DFT results

Task: estimate the PBEsol+DMFT result for a sheet of MoTlOCl4.
Answer: largest long-lived d-shell local moment in the paramagnetic state 0.907 Bohr magnetons and instantaneous d-shell moment (maximum over sites) 1.720 Bohr magnetons

Task: estimate the PBEsol+DMFT result for Ni4PdAl3 in P4/mmm.
Answer: largest long-lived d-shell local moment in the paramagnetic state 0.052 Bohr magnetons, instantaneous d-shell moment (maximum over sites) 0.958 Bohr magnetons and quasiparticle mass enhancement factor m*/mb 1.261

Q: What does PBEsol+DMFT give for Fe3GaAl in #166?
A: The largest long-lived d-shell local moment in the paramagnetic state is 1.216 Bohr magnetons and the instantaneous d-shell moment (maximum over sites) is 2.059 Bohr magnetons.

Q: What does PBEsol+DMFT give for BaCu3O4 in #65?
A: The largest long-lived d-shell local moment in the paramagnetic state is 0.457 Bohr magnetons and the instantaneous d-shell moment (maximum over sites) is 0.909 Bohr magnetons.

Task: estimate the PBEsol+DMFT result for Co substituting for Si in Fe3Si in Fm-3m (1 in 8).
Answer: largest long-lived d-shell local moment in the paramagnetic state 2.315 Bohr magnetons and instantaneous d-shell moment (maximum over sites) 2.596 Bohr magnetons

Task: estimate the PBEsol+DMFT result for copper on the cobalt site in CoWP2 in #194 (1 of 8 replaced).
Answer: largest long-lived d-shell local moment in the paramagnetic state 0.108 Bohr magnetons and instantaneous d-shell moment (maximum over sites) 1.311 Bohr magnetons

Q: What does PBEsol+DMFT give for Pd2PtGe2 in #36?
A: The largest long-lived d-shell local moment in the paramagnetic state is 0.010 Bohr magnetons, the instantaneous d-shell moment (maximum over sites) is 0.747 Bohr magnetons and the quasiparticle mass enhancement factor m*/mb is 1.011.

Task: estimate the PBEsol+DMFT result for Sc2Co3Al in R-3m.
Answer: largest long-lived d-shell local moment in the paramagnetic state 0.258 Bohr magnetons and instantaneous d-shell moment (maximum over sites) 1.434 Bohr magnetons

Task: estimate the PBEsol+DMFT result for double perovskite Ca2CoTeO6.
Answer: largest long-lived d-shell local moment in the paramagnetic state 2.845 Bohr magnetons and instantaneous d-shell moment (maximum over sites) 2.875 Bohr magnetons

Q: What does PBEsol+DMFT give for Fe4Co4PtNi in #38?
A: The largest long-lived d-shell local moment in the paramagnetic state is 2.081 Bohr magnetons and the instantaneous d-shell moment (maximum over sites) is 2.516 Bohr magnetons.

Task: estimate the PBEsol+DMFT result for PtNi2Ag3O6 in #12.
Answer: largest long-lived d-shell local moment in the paramagnetic state 1.730 Bohr magnetons, instantaneous d-shell moment (maximum over sites) 1.823 Bohr magnetons and quasiparticle mass enhancement factor m*/mb 2.142

Task: estimate the PBEsol+DMFT result for sodium on the strontium site in Sr2PtNiO6 in #148 (1 of 6 replaced).
Answer: largest long-lived d-shell local moment in the paramagnetic state 0.214 Bohr magnetons and instantaneous d-shell moment (maximum over sites) 1.270 Bohr magnetons

Q: What does PBEsol+DMFT give for the (110) surface of Co2NiAg in P4mm (3.7 Å film)?
A: The largest long-lived d-shell local moment in the paramagnetic state is 1.441 Bohr magnetons, the instantaneous d-shell moment (maximum over sites) is 1.810 Bohr magnetons and the quasiparticle mass enhancement factor m*/mb is 4.388.

Q: What does PBEsol+DMFT give for YFeSi(100) surface in #129 (12.0 Å thin film)?
A: The largest long-lived d-shell local moment in the paramagnetic state is 1.130 Bohr magnetons, the instantaneous d-shell moment (maximum over sites) is 1.945 Bohr magnetons and the quasiparticle mass enhancement factor m*/mb is 1.888.

Task: estimate the PBEsol+DMFT result for Hf2Nb2CN3 in #10.
Answer: largest long-lived d-shell local moment in the paramagnetic state 0.079 Bohr magnetons, instantaneous d-shell moment (maximum over sites) 1.609 Bohr magnetons and quasiparticle mass enhancement factor m*/mb 1.072

Q: What does PBEsol+DMFT give for VO2 in I41/amd?
A: The largest long-lived d-shell local moment in the paramagnetic state is 0.808 Bohr magnetons, the instantaneous d-shell moment (maximum over sites) is 1.581 Bohr magnetons and the quasiparticle mass enhancement factor m*/mb is 2.413.

Q: What does PBEsol+DMFT give for a neutral iron-on-gallium antisite defect in FeCoNiGa in #119 (periodic cell with 32 atoms)?
A: The largest long-lived d-shell local moment in the paramagnetic state is 2.343 Bohr magnetons and the instantaneous d-shell moment (maximum over sites) is 2.610 Bohr magnetons.

Q: What does PBEsol+DMFT give for the (110) surface of BaSr2CrF8 in P-1 (10.6 Å film)?
A: The largest long-lived d-shell local moment in the paramagnetic state is 3.932 Bohr magnetons and the instantaneous d-shell moment (maximum over sites) is 3.959 Bohr magnetons.

Task: estimate the PBEsol+DMFT result for Mn substituting for Co in Co2FeAl in Fm-3m (1 in 16).
Answer: largest long-lived d-shell local moment in the paramagnetic state 2.555 Bohr magnetons and instantaneous d-shell moment (maximum over sites) 2.860 Bohr magnetons

Q: What does PBEsol+DMFT give for MoVS4 in #8?
A: The largest long-lived d-shell local moment in the paramagnetic state is 0.252 Bohr magnetons, the instantaneous d-shell moment (maximum over sites) is 1.789 Bohr magnetons and the quasiparticle mass enhancement factor m*/mb is 1.221.

Q: What does PBEsol+DMFT give for K6CuSi2O8 in #2?
A: The largest long-lived d-shell local moment in the paramagnetic state is 0.806 Bohr magnetons and the instantaneous d-shell moment (maximum over sites) is 0.919 Bohr magnetons.

Task: estimate the PBEsol+DMFT result for iron on the zirconium site (site 1 of 4) in Zr5Te6 in #164 (1 of 15 replaced).
Answer: largest long-lived d-shell local moment in the paramagnetic state 2.416 Bohr magnetons and instantaneous d-shell moment (maximum over sites) 2.620 Bohr magnetons

Task: estimate the PBEsol+DMFT result for a neutral Pt vacancy (site 1 of 5) in VPt12Au3 in P4/mmm (32-atom cell).
Answer: largest long-lived d-shell local moment in the paramagnetic state 0.477 Bohr magnetons and instantaneous d-shell moment (maximum over sites) 1.903 Bohr magnetons

Task: estimate the PBEsol+DMFT result for a neutral rhodium monovacancy (site 1 of 3) in Rh5Pt2 in #139 (periodic cell with 35 atoms).
Answer: largest long-lived d-shell local moment in the paramagnetic state 0.187 Bohr magnetons and instantaneous d-shell moment (maximum over sites) 1.328 Bohr magnetons